First-principles data

crystal	symmetry	functional	calculated energy band gap [eV]	measured
Cs2CdGe3Se8	P212121	r²SCANh	2.6	band gap = 2.49 eV (orthorhombic)